{"formula": "4H-SiC", "sg": "P63mc", "case": "Ga on Si's site next to interstitial H, 4H polytype, charge -1, spin 1/2, on the quasi-cubic site of Si, about Cs symmetry, nucleus: Si with 4 C at 1.88 to 1.89 Å, 3.97 Å from the atom with the most spin", "xc": "HSE06", "remark": "this charge is never the stable one", "local spin population from Voronoi analysis [electrons]": 0.016, "integrated s spin density inside the atomic PAW sphere [electrons]": 0.003, "p-orbital spin population in the atom's PAW sphere [electrons]": 0.009, "d-orbital spin population in the atom's PAW sphere [electrons]": 0.001}
{"formula": "monoclinic hafnium dioxide", "case": "Si substituting for Hf paired with Nb substituting for Hf, charge -1, spin 1, about C1 symmetry, nucleus: Si with 5 O at 1.69 to 1.86 Å, part of the defect, 3.26 Å from the atom with the most spin", "xc": "PBEsol on HSE06 geometries", "local spin population from Voronoi analysis [electrons]": 0.029}